Calculated properties

AuSbTe (space group C2/c)
functional: r2SCAN+rVV10
bulk-to-shear modulus ratio: 1.51
longitudinal sound velocity: 2.81 km/s
sound velocity vT (shear mode): 1.67 km/s
Debye sound velocity vD: 1.85 km/s
ΘD: 183 K
κ_min: 0.38 W/m·K